Computed values

HSE predicts that La2ZnO4 (P42/ncm, no. 138) has a theoretical least direct gap of 3.10 eV.